Simulation summary

Formula & Symmetry & System & Method & Remark & Result \\
\hline
corundum (alumina) & - & Cl-Hf pair (ClO–HfAl), charge +1, spin 1/2, about C1 symmetry, nucleus: Al with 6 O at 1.81 to 1.99 Å, 3.19 Å from the atom with the most spin & hybrid DFT (HSE06) & - & ²⁷Al nuclear quadrupole coupling constant (NQCC) -3.89 MHz; η$_Q$ 0.70; Voronoi atomic spin population ρ 0.006 electrons; atomic s spin population ρ$_s$ (PAW sphere) 0.002 electrons; site-projected net spin of p character (PAW sphere) 0.001 electrons; integrated d spin density inside the atomic PAW sphere 0.002 electrons \\
the transition state in the aqueous oxidation of the Si-H bond of SiH(SiH3)2-H (a cluster model of silicon) by HOCl & - & 3 further explicit waters, etchant at 1 mol/L, one-step oxidation; at this point: Si-O forms, H-O forms, Si-H breaks, O-Cl breaks and H transfer & ωB97M-V/SMD//B3LYP-D4 & - & Wiberg index of the scissile Si–H bond to the leaving group 0.62; intrinsic atomic orbital (IAO) charge on the Si center 0.51 e; charge of the departing H atom in the intrinsic atomic orbital basis -0.10 e; Wiberg index of the developing Si···O bond 0.45 \\
initially bare Al(100), then modified (added Cl: 18.9 per nm²) & - & recoil ejection of AlCl2 from the surface, kick along the outward normal to the group AlCl2 as a whole, which has 2 Al-Cl bonds to the surface and whose Al lies 1.30 Å below the highest atom, 1.27 nm² cell at 0 K & RPBE on r2SCAN geometries & the same calculation in r2SCAN missed its lab check on differences between elements' cohesive energies & rigid separation energy of neutral AlCl$_2$ from the surface (no atoms relaxed) 1.44 eV \\
silicon–carbon bond cleavage by HF under aqueous conditions for SiC or SiCO modeled as the cluster SiF$_3$-CH$_2$Si(OH)$_3$ & - & with 3 extra explicit water molecules and 1 M etchant, via an associative route & PBE0-D3(BJ)/SMD//B3LYP-D4 & this method missed its lab check & ΔG‡(25 °C, largest rise from reactants or any earlier minimum) 131.5 kJ mol⁻¹; base-10 logarithm of the per-bond Eyring rate in s⁻¹ at 25 °C and an etchant concentration of 1 mol L⁻¹ -10.2 \\
5 MoI$_4$(g) + 16 SiH$_2$I$_2$(g) → Mo$_5$Si$_3$(s) + 13 SiI$_4$(g) + 16 H$_2$(g) & - & - & ωB97M(2) with measured sublimation enthalpies and rev-vdW-DF2's formation energy of the solid & the same calculation in ωB97M-V missed its lab check & enthalpy of reaction at 298 K -14.57 eV \\
NiCl$_2$* → NiCl* + Cl* on I-precovered Ni/Si-terminated NiSi(111) (5.2 I/nm²) & - & periodic surface cell of 1.16 square nanometres & rev-vdW-DF2 & this method missed its lab check on clean surfaces' barriers; the barrier may be too high, as the path starts above the reactants' lowest state; the saddle has no imaginary mode on a rigid slab; the layer rearranges into a higher form than its reference, and a lower one may exist; the saddle is mainly another motion than the bond's breaking & ΔΔE_TS (covered − clean, each vs. gas phase) 1.48 eV \\
Si(111), with one OH on each top Si atom & - & reaction O-H* + InMe3 → O-InMe2* + CH4 (first ligand exchange), computational cell spanning 1.15 nm^2 & r2SCAN+rVV10 & - & change in outward dipole moment per cell from the initial surface to the transition state 0.11 e Å; TS partial charge on the reacting H atom (Hirshfeld partitioning) 0.07 e; TS partial charge on the reacting In atom (Hirshfeld partitioning) 0.57 e; TS partial charge on the reacting C atom (Hirshfeld partitioning) -0.24 e; net change over the step in the simulation cell's out-of-plane dipole (positive outwards, initial surface to final surface, any gas-phase product removed) 0.05 e Å \\
monoclinic ZrO2 & P21/c & Sr on Zr's site, net spin 2 μB at charge +2 and 1 μB at charge +1, in a metastable form at charge +1 & HISS & the same atoms are lower as another defect; the host also self-traps holes; such values missed their lab check & vertical valence-band-to-defect transition energy, initial charge +2 2.41 eV \\
bare Ge(100), with buckled dimers (p(2×2)) & - & band of the N-C stretch of CH2 bonded to C and N (2 modes per cell) at the reacting site after the step Hf(NEtMe)4 → Hf(NEtMe)3* + NEtMe*, 1.3 nm² cell & rev-vdW-DF2 & the product may have lower forms & intensity-weighted mean harmonic frequency 819 cm⁻¹ \\
magnesium zinc selenide (MgZnSe$_2$) & No. 115 & substitutional Zr on the Mg site (ZrMg), chemically ordered alloy, elemental reservoirs (Δμ$_i$ = 0 for all species) & hybrid DFT (HSE06) & a hybrid suits this metal reservoir poorly; not checked against measurements & formation energy (E$_F$ = E$_g$/2) 0.92 eV; stable charge state q at midgap E$_F$ 2 e; formation energy in the +2 charge state with the Fermi level at the valence band maximum -2.02 eV; formation energy in the +1 charge state with the Fermi level at the valence band maximum -0.49 eV; formation energy in the 0 charge state with the Fermi level at the valence band maximum 2.15 eV \\
indium zinc oxide (amorphous, 1 In per 1 Zn) & - & H atom (neighbours Zn at 1.64 Å (which has 3 O), Zn at 1.65 Å (3 O); nearest O at 2.45 and 2.72 Å) at interstitial H (charge -1; as H on metal; nearest metals Zn at 1.6 Å, Zn at 1.7 Å, In at 3.3 Å, Zn at 3.5 Å and In at 3.6 Å) & HSE06 on r2SCAN geometries & such values missed their lab check, which had only other elements; a learned potential made the glass; usually not the lowest form at this charge; the sign means little, as η is near 1 & C_Q(²H) -0.051 MHz; asymmetry parameter η of the electric field gradient tensor 1 \\
gallium zinc oxide (amorphous, 1 Ga per 5 Zn) & - & Zn atom (with a share of the trapped electrons; neighbours O at 1.95, 1.99 and 1.99 Å; nearest metal Zn at 2.38 Å; 2.07 Å from the defect) at an O vacancy (charge 0; the missing O was bonded to 5 Zn; nearest metals Zn at 1.9 Å, Zn at 2.0 Å, Zn at 2.1 Å, Zn at 2.4 Å and Zn at 2.6 Å) & LAK ΔSCF on r2SCAN geometries & not checked against measurements; a learned potential made the glass & Zn 2p chemical shift in binding energy, referenced to the average of all Zn sites in the defect-free film -0.13 eV \\
amorphous 4:1:1 indium-gallium-zinc oxide & - & O atom (bonded to 3 In at 2.06 to 2.14 Å), undefected host, quenched structure no. 6 & LAK on r2SCAN geometries & such values missed their lab check; a learned potential made the glass & ¹⁷O C_Q 3.78 MHz \\
Pt(CH$_3$)$_2$(CO)$_2$ on Si-terminated PtSi(011) (cell axes b < a < c) pre-covered with 5.7 I/nm² & - & periodic surface cell of 1.58 square nanometres & RPBE//rev-vdW-DF2 & a rough estimate, and no saddle & energy barrier for the molecule to penetrate the adlayer, relative to the gas phase 2.20 eV \\
amorphous InGaZnO$_4$ generated with a cooling rate of 3 K/ps & - & O atom (neighbours Ga at 1.95 Å (which has 4 O), Ga at 2.00 Å (4 O), In at 2.07 Å (4 O), Zn at 2.11 Å (5 O); 2.44 Å from the defect) at an O vacancy (charge +2; the missing O was bonded to 2 In, 1 Ga and 1 Zn; nearest metals Zn at 2.0 Å, In at 2.4 Å, Ga at 2.6 Å, In at 2.8 Å and Zn at 3.2 Å) & r2SCAN with half a core hole & such values missed their lab check; a learned potential made the glass & shift in the O K-edge absorption threshold with respect to the same atom without the defect 0.50 eV; change in oxygen K-edge X-ray absorption centroid energy from that of the same atom without the defect 0.01 eV \\
amorphous 1:1:2 indium-gallium-zinc oxide & - & H atom (of a hydroxyl; nearest O at 0.982 and 1.79 Å; its O has Zn at 1.97 Å (which has 4 O), Zn at 2.00 Å (4 O), Zn at 2.38 Å (4 O)) at interstitial H (charge +1; as a hydroxyl; nearest metals Zn at 2.3 Å, Zn at 2.4 Å, Ga at 2.8 Å, Zn at 3.1 Å and Ga at 3.2 Å) & LAK on r2SCAN geometries & such values missed their lab check, which had only other elements; a learned potential made the glass & C_Q(²H) 0.245 MHz; asymmetry parameter η of the electric field gradient tensor 0.11 \\
HfO$_2$ (amorphous) on WSe$_2$ (monolayer) & - & O atom (bonded to 1 H at 0.97 Å and 3 Hf at 2.10 to 2.67 Å; bonded to the added H; 2.7 Å into the amorphous HfO2 from the interface) at interstitial H (charge +1; 1.7 Å into the amorphous HfO2 from the interface) in a stack & r2SCAN ΔSCF on HSE06+D3(BJ) geometries & atoms' shifts narrowly missed their lab check; one small model of the interface; includes a wider rearrangement of the stack & E$_B$ − ⟨E$_B$⟩ for O 1s (average taken inside the amorphous HfO$_2$ without the defect) 1.87 eV \\
A-lanthanum oxide & - & Sr-H pair ($\mathrm{Sr_{La}}$–$\mathrm{H_{i}}$), charge 0, atom: Sr with 7 O at 2.35 to 2.97 Å and 1 H at 2.36 Å, part of the defect & HSE06 ΔSCF on r2SCAN geometries & such values missed their lab check, which had only other elements & Sr 3d core-level binding energy shift relative to substitutional Sr on the La site in charge state -1 0.12 eV \\
baddeleyite-type hafnium oxide & - & vacancy-H pair ($\mathrm{V_{O}}$–$\mathrm{H_{i}}$), O sublattice position coordinated by 3 Hf atoms, mean separation 2.08 Å, total spin magnetization 1 μB (charge state +2), 0 μB (charge state +1), metastable state of the +2 defect & DD-r2SCAN & one charge is never the lowest (negative U); the pair isn't bound at some charges; the host itself traps this carrier about as well & (2+/1+) defect level above the top of the valence band 0.54 eV; (2+/1+) defect level below the bottom of the conduction band 6.04 eV \\
α-cristobalite SiO$_2$(101) surface with 4.9 single silanol groups per nm² & - & band of the antisymmetric deformation of CH3 bonded to C (4 modes per cell) at the reacting site after the step O-H* + Ru(EtCp)(dmpd) → O-Ru(dmpd)* + EtCpH (dmpd = 2,4-dimethylpentadienyl), slab model with a cell area of 1.6 nm² & r2SCAN+rVV10 & such values missed their lab check in r2SCAN+rVV10; the product may have lower forms & ν̃_harm of the band's lowest-wavenumber component 1458 cm⁻¹; harmonic wave number of the uppermost mode in the band 1479 cm⁻¹; harmonic wavenumber ν̃ probed by a surface-normal electric field 1476 cm⁻¹; harmonic vibrational wavenumber for polarisation in the surface plane 1468 cm⁻¹ \\
intermediate species in the vapor-phase ligand exchange of IrCl3 with AlI3 producing IrCl2I and AlClI2 & - & triplet, both the breaking and the forming bonds present & r2SCAN-D4//ωB97X-D3(BJ) & not checked against measurements; strong spin-orbit coupling is left out & enthalpy relative to the separated reactants at 298 K -176.0 kJ mol⁻¹ \\
wurtzite AlN & P63mc & B on Al's site next to C on N's site, charge +2, spin 1/2, about Cs symmetry & PBEsol on HSE06 geometries & - & total net spin on aluminum atoms 0.16 electrons; total net spin on boron atoms 0.00 electrons; total net spin on carbon atoms 0.57 electrons; total net spin on nitrogen atoms 0.28 electrons \\
Si dangling bond back-bonded to one Ge, one O and one Si near the interface of HfO$_2$/SiO$_2$ on Si$_{0.5}$Ge$_{0.5}$(001) pseudomorphically strained to Si & - & 0.4 Å into the Si0.5Ge0.5 from interface 4, the lower (001) face of Si0.5Ge0.5 against SiO2, total charge +1, reaction: Si-H → bare Si + H in a nearby bond & r2SCAN + transition-state theory with a kT/h prefactor & one path at one site in one model; the same calculation in HSE06 missed its lab check & log10(k$_{rev}$/s⁻¹) with zero-point energy correction at 125 °C 2.5; log10(k$_{rev}$/s⁻¹) with zero-point energy correction at 400 °C 7.0 \\
dissociation of an isolated IrF(CO)$_3$ molecule into Ir(CO)$_3$ and F⁻ upon capture of a free electron & - & - & CCSD(T)//ωB97X-D3(BJ) & not checked against measurements & 0 K thermochemical limit for the reaction 1.38 eV \\
yttrium & No. 194 & cleavage fracture on (11$\bar{2}$0) planes, cut across the 1.84 Å interlayer gap & DFT (r2SCAN) & not checked against measurements; a lower, probably false magnetic state was set aside & relaxed work of separation W$_{sep}$ in the 1×1 surface cell (both surfaces combined) 2.18 J/m2; rigid W$_{sep}$ (both faces together, unrelaxed) 2.24 J/m2; maximum traction under rigid separation 9.26 GPa; opening displacement at peak traction 0.9 Å; rigid separation energy per cut bond 0.42 eV \\
fluorinated ($\bar{1}$11) surface of monoclinic ZrO$_2$ with 18.0 F atoms per nm² & - & reaction Zr(NMe2)* + F* + HNMe2(g) → Zr(NMe2)2* + HF(g) at a top Zr atom (originally bonded to 6 F; already out on the surface, 6.4 Å from its lattice site), restructured surface, 1.33 nm² supercell & r2SCAN+rVV10 & not checked against measurements; includes a rearrangement of the surface; the surface has many rebuilt forms, and lower ones may exist; the surface is metastable, as it has a lower form & reaction energy of ligand uptake 0.94 eV \\
amorphous In-Zn oxide (In:Zn = 5:1) & - & O atom (bonded to 3 In at 2.09 to 2.15 Å), defect-free, quenched sample 4 & LAK on r2SCAN geometries & such values missed their lab check; a learned potential made the glass & ¹⁷O C_Q 5.00 MHz \\
the gas-phase dissociative electron attachment e⁻ + NbEtF4 → NbEtF3⁻ + F & - & - & CCSD(T)//ωB97X-D3(BJ) & not checked against measurements; a ground state's spin is unsure & 0 K thermochemical limit for the reaction 4.30 eV \\
α-gallium oxide & - & substitutional C on the O site (CO), orientation-averaged, net charge -1 e, 1 unpaired e⁻, free-carrier scattering not included & r2SCAN + T-matrix and Boltzmann transport & this method missed its lab check on dopants that give free carriers; the defect's scattering is probably a little low; leaves out scattering by the defect's spin or reorientation; the change in the bonds probably reaches beyond the atoms calculated & critical defect density n$_c$ for a 10% loss of lattice thermal conductivity (LTC) at room temperature 2e+20 per cm³ \\
RhAl & Pm-3m & Bi migration by the vacancy mechanism, on Rh's site, paired with a vacancy of Rh & RPBE on r2SCAN geometries & the same calculation in r2SCAN missed its lab check; may not be converged with the cell's size; an upper bound & activation energy of diffusion at a fixed vacancy concentration 2.66 eV \\
Pt(111)/amorphous SiO$_2$/Pt(111) stack & - & mean line of the regular Si atoms 3 to 5.5 Å from the metal in the amorphous SiO2 in a stack & PBEsol ΔSCF on r2SCAN geometries & one small model of the interface; the stack has a lower, rebuilt form; the oxide's binding energies are probably too high & Si 2p BE (vs. E$_F$, calibrated to one measured line) 102.45 eV \\
the reaction HI* → H* + I* on Si-terminated NiSi2(111) precovered with 6.9 I per nm² & - & 1.15 nm² cell & rev-vdW-DF2 & - & length of the breaking I-H bond in the transition state 2.58 Å; abs(ν$_{imag}$) at the TS, rigid slab 587 cm⁻¹; net charge on the adsorbate at the saddle point (Bader partitioning) -0.80 e; zero-point energy contribution to the forward activation barrier -0.01 eV \\